First-principles data

Within RPBE//rev-vdW-DF2, the reaction Rh(acac)3* → Rh(acac)2* + acac* on Rh(211) precovered with 1.1 acac per nm² (1.78 nm² cell, acac: acetylacetonate) (remark: DFT didn't follow the whole path; the reactant is unbound in this method, so this means little) is found to have a transition-state energy relative to the adsorbed reactant of 1.96 eV.

SiF2I* → SiF2* + I* on Co/Si-terminated CoSi2(110) was studied in r2SCAN+rVV10//rev-vdW-DF2 (remark: the same calculation in rev-vdW-DF2 missed its lab check), where its transition-state energy relative to the adsorbed reactant equals 0.02 eV.